We ran r2SCAN on the lithium protactinium plutonium sulfide Li$_{4}$PaPu$_{3}$S$_{8}$ in R$\bar{3}$m, #166 and found that its V/N is 21.6 Å³ per atom.

When the strontium calcium tin nitride Sr$_{2}$Ca$_{5}$Sn$_{3}$N$_{2}$ in Cmmm, #65 is calculated with r2SCAN, the ΔH$_{f}$ is -0.91 eV/atom.

When Y$_{3}$Rh$_{7}$Cu$_{2}$ intermetallic in R$\bar{3}$m, #166 is calculated with r2SCAN (remark: metallic, and in good metals electrons carry most of the heat), the B/G ratio is 2.95, the speed of longitudinal sound waves is 5.15 km s⁻¹, the transverse speed of sound is 2.49 km s⁻¹, the mean acoustic wave velocity is 2.80 km s⁻¹, the T$_{D}$ is 326 K and the lower limit of lattice thermal conductivity is 0.86 W/(m K).

We ran r2SCAN on ScHfGa$_{6}$ intermetallic in P4/mmm, #123 and found that its number of electrons in occupied 3d states per Sc atom is 2.1, its occupied Sc 3d band centre relative to E$_{F}$ is -2.49 eV, its number of electrons in occupied 5d states per Hf atom is 3.3, its occupied Hf 5d band centre relative to E$_{F}$ is -3.09 eV, its number of electrons in occupied 4s states per Ga atom is 1.1 and its occupied Ga 4s band centre relative to E$_{F}$ is -6.70 eV.

We ran r2SCAN on ScMg$_{2}$Ru intermetallic in Immm, #71 and found that its reflectivity at 450 nm is 57 %, its reflectivity at 550 nm is 55 %, its reflectivity at 633 nm is 56 % and its reflectivity at 650 nm is 56 %.

We ran r2SCAN on Zr6IrPd5 in Immm and found that its reflectance dip wavelength is 420 nm and its reflectance at the dip minimum is 30 %.

We ran r2SCAN on the scandium tungsten telluride Sc$_{6}$WTe$_{2}$ in P$\bar{6}$2m, #189 and found that its reflectance dip wavelength is 520 nm and its reflectance at the dip minimum is 44 %.

When Ce2Fe2O3S2 in I4/mmm is calculated with r2SCAN, the Ce magnetic moment is -0.77 Bohr magnetons, the Fe magnetic moment is 3.20 Bohr magnetons and the S magnetic moment is 0.16 Bohr magnetons.

We ran r2SCAN + SOC on ZrMnRh2 in Fm-3m and found that its spin part of the magnetisation is 0.90 T.

We ran r2SCAN on Sc$_{6}$Ge$_{2}$P$_{3}$Se in C2/m, #12 and found that its interband imaginary permittivity ε″ at 0.5 eV is 35, its interband imaginary permittivity ε″ at 0.75 eV is 22, its interband imaginary permittivity ε″ at 1 eV is 17, its interband imaginary permittivity ε″ at 1.25 eV is 12, its interband imaginary permittivity ε″ at 1.5 eV is 11 and its interband imaginary permittivity ε″ at 2 eV is 12.

We ran HSE06 on the lithium rhodium oxide Li$_{5}$Rh$_{3}$O$_{8}$ in P$\bar{1}$, #2 and found that its calculated band gap is 0.27 eV.

When CeTaO4 in I41/a is calculated with r2SCAN+U, the valence band effective density of states N$_{v}$ at 300 K is 7e+20 per cm³, the energy offset ΔE to the next same-spin valence band is 0.00 eV and the depth of the opposite-spin valence-band top below the VBM is 2.99 eV.

When C$_{6}$H$_{16}$Cl$_{6}$N$_{4}$O$_{4}$Re in P$\bar{1}$, #2 is calculated with r2SCAN+rVV10, the B/G ratio is 2.34, the speed of longitudinal sound waves is 3.48 km s⁻¹, the transverse speed of sound is 1.82 km s⁻¹, the mean acoustic wave velocity is 2.04 km s⁻¹, the T$_{D}$ is 269 K and the lower limit of lattice thermal conductivity is 0.78 W/(m K).

We ran r2SCAN on Ti$_{4}$Nb$_{2}$Mn intermetallic in C2/m, #12 and found that its number of electrons in occupied 3d states per Ti atom is 2.9, its occupied Ti 3d band centre relative to E$_{F}$ is -1.34 eV, its number of electrons in occupied 4d states per Nb atom is 4.5, its occupied Nb 4d band centre relative to E$_{F}$ is -1.88 eV, its number of electrons in occupied 3d states per Mn atom is 6.0 and its occupied Mn 3d band centre relative to E$_{F}$ is -1.62 eV.

When the magnesium titanium vanadium oxide Mg$_{14}$TiVO$_{16}$ in Pmmm, #47 is calculated with r2SCAN, the critical temperature for antiferromagnetic order is 135 K, the mean-field estimate of the ordering temperature is 327 K, the Curie–Weiss temperature is -326 K, the bandwidth of spin-wave excitations is 87 meV, the maximum magnon velocity is 35 km s⁻¹ and the min. magnon speed is 1.3 km s⁻¹.

When CH$_{7}$N$_{7}$O$_{4}$ in P$\bar{1}$, #2 is calculated with r2SCAN+rVV10, the calculated band gap is 2.52 eV.